First-principles data

One triplet O2 molecule in SiO₂ glass of ordinary density modelled by the bond-switching method (at one cell's bottleneck, in a ring of 7 Si and 7 O atoms, centred 2.46 Å from the nearest atom of the undisturbed glass, closest contact O to O 2.52 Å) was studied in r2SCAN on r2SCAN+rVV10 geometries (remark: the same calculation in r2SCAN+rVV10 missed its lab check on average over such films; the glass is a bond-switching model; the search can miss sites where the gas takes an electron or reacts), where its activation energy for permeation, from the gas phase to the top of the easiest path through the glass equals 0.66 eV.